First-principles data

compound	space group	case	method	remark	result
single gas-phase pair of neutral Co and Ru atoms	-	lowest electronic state found, spin-unrestricted	scalar-relativistic LDA	unlike r2SCAN's	N_α − N_β at R = 0.6 Å 1; N_α − N_β at R = 0.9 Å 1; N_α − N_β at R = 1.5 Å 1
thermally activated (plasma-free) ALD of MoSi2 on tetragonal MoSi2(112) with Si termination, exposures in the order MoF6, SiHCl3, H2	-	doses: 10 Pa for 2 s then 100 Pa for 10 s then 100 Pa for 10 s, with 5 s purges	a mean-field microkinetic model on r2SCAN+rVV10//rev-vdW-DF2 (worse than guessing on published processes)	this model missed its lab check; saturation is unsure, as dense layers rebuild the surface; no growth of MoSi2, with solid MoF3 favoured; that may be false, as this functional puts deposition too far uphill	net Mo deposition per ALD cycle at 100 °C 0.00 atoms/nm²; net Si deposition per ALD cycle at 100 °C 0.00 atoms/nm²
amorphous InGaZnO_x (In/Ga/Zn molar ratio 1/3/2)	-	O atom (neighbours Ga at 1.86 Å (which has 4 O), Zn at 2.09 Å (4 O), In at 2.13 Å (5 O), In at 2.39 Å (6 O)), defect-free, quenched sample 2, 1 eV broadening, energy scale calibrated to ZnO's measured peak	r2SCAN with a full core hole	not checked against measurements; a learned potential made the glass	X-ray absorption cross-section σ at O K-edge peak 1 of 2 1.06 Mb; cross section at the 2nd of 2 maxima in the O K-edge NEXAFS 1.07 Mb
single gas-phase pair of neutral N and Lu atoms	-	lowest electronic state found, spin-unrestricted	scalar-relativistic r2SCAN	-	expectation value of the S² operator with the atoms 1.1 Å apart 0.67; expectation value of the S² operator with the atoms 1.2 Å apart 0.74; expectation value of the S² operator with the atoms 1.3 Å apart 2.00; expectation value of the S² operator with the atoms 1.4 Å apart 2.00; expectation value of the S² operator with the atoms 1.5 Å apart 0.32; expectation value of the S² operator with the atoms 1.6 Å apart 0.45
amorphous form of InGaZnO4	-	Zn atom (bonded to 4 O at 1.91 to 2.06 Å), defect-free, quenched sample 1	r²SCAN	such values missed their lab check; a learned potential made the glass	⁶⁷Zn NMR quadrupolar coupling parameter C_Q 23.1 MHz; quadrupolar asymmetry 0.57
Zn substituting for Al at the Σ3 (112)[1-10] symmetric tilt grain boundary in CsCl-type NiAl	-	1.24 solute atoms per nm²	LAK + Landauer transport	the same calculation in r2SCAN missed its lab check on pure metals' clean boundaries; may not be converged	Δγ_GB (specific resistance change from the clean GB) 0.003 fΩ m²; specific resistance (resistance × area) 0.309 fΩ m²; average reflection probability R 24.4 %; areal Landauer conductance 0.7903 ×10¹⁵ S/m²
solid Ba(C5Me5)2(C4H13N3) (C4H13N3 has SMILES NCCNCCN)	-	molecular crystal, space group C2/c, 4 formula units per primitive cell, an ordered model of a disordered crystal	PBE0-D4//rev-vdW-DF2	the same calculation in rev-vdW-DF2 missed its lab check on differences between like compounds	static-lattice sublimation energy 147.9 kJ mol⁻¹; approximate solid-to-gas enthalpy change at 298 K (static energy change − 2RT) 142.9 kJ mol⁻¹; dispersion component (D4) of the static energy of sublimation 143.2 kJ mol⁻¹
amorphous SiO2 with one OH group to six Si (modelled as Si36O75H6)	-	reaction Si-OH + H2O → Si-OH + H2O of one molecule with one Si-OH bond, at one 1.62 Å bond picked for a low transition state, with the attacked Si bonded to 4 O, and the leaving O to 1 H and 1 Si at an angle of 114° to the bond	r2SCAN+rVV10	the glass is a bond-switching model	calculated E_g (Γ point, unreacted cell without the molecule) 6.12 eV; calculated cell bandgap at the Γ point with the molecule adjacent, prior to reaction 5.89 eV; calculated Γ-point band gap of the product supercell 6.24 eV
Os	P6_3/mmc	free-standing 0.46 nm diameter [0001] nanowire, 5 atoms per repeat, 300 K, current along the wire	r²SCAN	not checked against measurements; the relaxation wasn't fully converged; magnetic here, unlike the bulk, perhaps spuriously; functionals differ widely on its moments; a lower magnetic state may have been missed	ballistic conductance 3.99 G₀; ballistic Landauer conductance per cross-sectional area G/A 1.90 ×10¹⁵ S/m²; ballistic conductance per unit area normalised by its bulk value 1.32; fraction of bulk conductivity at the same constant scattering time 0.976; percentage of ballistic conductance carried by majority-spin electrons 62 %
one Rh adatom on free-standing monolayer 1H-MoS2 with a 21.8° pentagon-heptagon tilt boundary containing S-S bonds	-	at the transition state for passing through	r2SCAN+rVV10	the spin state depends on the k-mesh	Hirshfeld moment on Rh 0.27 μB; total magnetization 3 μB
ZrO2:Ge (6.25 cat%) in the monoclinic P21/c phase	-	clamped to the polar phase's (001) plane at +3% biaxial strain, in its own lowest orientation, one quasi-random Zr30Ge2O64 cell	LDA	not checked against measurements	calculated bandgap energy (counting any defect levels) 3.4 eV
wurtzite AlN with 8.33% Ca and 8.33% Ge on the cation sublattice	-	stress-free, one quasi-random Al40Ca4Ge4N48 cell	r2SCAN+rVV10	-	ε_11^S (static, ⊥ c) 8.41; ε_zz (static, z ∥ c) at constant strain 9.89
aqueous [Cd(NO3)(H2O)5]⁺	-	distorted pentagonal bipyramidal, singlet, ligand bound by 2 O; ligand, in any protonation state: nitrate	ωB97M-V/SMD//B3LYP-D4 with no outer waters	-	orbital energy of the HOMO -10.408 eV; E_LUMO (possibly a diffuse state) 0.318 eV; solvation energy from a continuum solvent model -412.4 kJ mol⁻¹; dipole moment μ about the centre of mass 18.38 D
monoclinic HfO2	P2_1/c	B in an interstitial position, net spin 1 μB at charge -2 and 0 μB at charge -3, in a metastable form at charge -2	HSE06	one charge is never the lowest (negative U)	total mass-weighted distortion ΔQ (-2/-3) 2.71 amu^½ Å; max. atomic displacement, -2/-3 0.22 Å
the gas-phase abstraction Pt(MeCp)(CH3)3 + OH → Pt(cyclo[C(CH2)CHCHCHCH])(CH3)3 + H2O	-	-	PW6B95-D3(BJ)//ωB97X-D3(BJ)	the same calculation in ωB97M-V missed its lab check on activation energies	enthalpy of activation at 298 K (doublet pathway, from separated reactants) -14.9 kJ mol⁻¹
polar orthorhombic (Pca21) ZrO2 with Ce on 12.5% of the cation sites	-	stress-free, one quasi-random Zr28Ce4O64 cell, uniform polarization reversal with oxygen crossing the cation planes, through Pbcm	r2SCAN+rVV10	this method missed its lab check; real films switch at far lower fields	intrinsic coercive field from the maximum slope of the switching path, forward 12.6 MV/cm; intrinsic switching field from the maximum slope of the energy path, backward 12.6 MV/cm